Simulation summary

With DFT-r2SCAN, we obtain for HgGaPaO5 in C2/c an EFG Vzz (Pa) of 15.7 ×10²¹ V/m² and an electric field gradient asymmetry η at the protactinium nucleus of 0.46.
Calculations on Y6UO12 in R-3 with GW (G0W0 from r²SCAN) yield a calculated smallest direct gap of 4.07 eV, a calculated electronic band gap Eg with SOC included of 3.87 eV and a calculated min. direct gap (incl. SOC) of 3.91 eV.
Calculations on FeV3S6 in R-3 with r²SCAN+SOC yield a S orbital moment for magnetization along the c axis of 0.003 μ_B, a Fe orbital moment for magnetization along the a axis of 0.060 μ_B and a S orbital moment for magnetization along the a axis of 0.002 μ_B.
With r²SCAN+SOC, we obtain for Sr3In5 in Cmcm (remark: The undoped crystal's own electrons and holes change the coefficient by 10 μV/K or more up to 10²¹ per cm³ at 300 K, up to 10²¹ at 600 K and up to 10²¹ at 900 K, and the second set's often at heavier doping and lower temperature too. Those values hang on the overlap, and on giving electrons and holes the same relaxation time. r2SCAN can close a real gap. HSE06 gives these bands no gap) an intrinsic Seebeck coefficient at room temperature of 5 μV/K.
Calculations on Na3NpF8 in I4/mmm with DFT-HSE06 yield a calculated VBM–CBM gap of 3.34 eV.
Calculations on a hexagonal Ti5Si3 (10-10) contact to cubic Bi12SiO20 (110) with r²SCAN+rVV10 with HSE06 band edges (remark: this method failed a lab check: a barrier's change between two metals on one substrate) yield an Ec − EF at the interface of 1.92 eV.
With r²SCAN+rVV10, we obtain for cubic PdCu3 (100)/cubic ZnGa2O4 (100) an interface dipole potential of -0.62 eV.
Calculations on LiBa2Pt in R3m with r²SCAN+rVV10 yield a Drude plasma energy ħΩ_p of 0.64 eV, an rms band velocity at the Fermi level of 1.58 ×10⁵ m/s, a ρλ of 215 ×10⁻¹⁶ Ω m², a lowest Drude plasma frequency of 0.48 eV, a largest principal plasma frequency of 0.70 eV and a resistivity–mean free path product along the best axis of 191 ×10⁻¹⁶ Ω m².
With GW (G0W0 from r²SCAN), we obtain for La3YO6 in R-3 a calculated VBM–CBM gap of 5.78 eV.
Calculations on tetragonal NbAs (001)/rhombohedral Y2C (10-14) with r²SCAN+rVV10 (remark: the work of separation and contact potential missed their lab checks) yield an interfacial work of separation of 1.61 J/m^2 and a contact potential difference of 1.59 eV.
With r²SCAN with HSE06 band edges, we obtain for a Si-for-vanadium substitution (Si_V) in YVO4 in Cmcm (in the growth that favours it most) (remark: further charges may be stable) a ΔHf (EF = E_VBM + Eg/2) of 1.21 eV.
Calculations on interstitial O (O_i) in Nb9O21(PO4) in I-4 (in the growth that favours it most) with r²SCAN with HSE06 band edges (remark: By its imaginary polar vibration the perfect crystal would distort at 0 K, and these numbers are for the undistorted form) yield a defect formation energy at the valence band maximum (q = +2) of 0.32 eV, a defect formation energy at the valence band maximum (q = +1) of 0.71 eV and a defect formation energy at the valence band maximum (q = 0) of 2.26 eV.